First-principles data

optB86b-vdW predicts that a lanthanum-for-strontium substitution (LaSr) in N1 Ni2 Si2 Sr1 [I4/mmm] (1 of 5 replaced) has a density of states within about 0.4 eV of the Fermi energy of 0.368 states/eV per atom.
BEEF-vdW gives SrY4Se5 [C2/m] a density of states within about 0.2 eV of the Fermi energy of 0.423 states/eV per atom.